DFT results

| Compound | Space group | Case | Functional | Electronic band gap from Hubbard-corrected r2SCAN with 4f states included [eV] |
|---|---|---|---|---|
| Eu3HF5 | Imm2 | - | r²SCAN+U, with Eu²⁺ and U = 5 eV | 2.81 |
| monoclinic sodium terbium oxide NaTbO$_2$ | C2, monoclinic | U: 5, valence: 3 | r²SCAN+U, with Tb³⁺ and U = 5 eV | 4.15 |
| fergusonite NdNbO$_4$ | - | U: 5, valence: 3 | r²SCAN+U, with Nd³⁺ and U = 5 eV | 4.20 |
| α-EuB$_3$O$_6$ | - | U: 5, valence: 3 | r²SCAN+U, with Eu³⁺ and U = 5 eV | 1.62 |
| Eu2BrClF2 | P4/nmm | - | r²SCAN+U, with Eu²⁺ and U = 5 eV | 3.36 |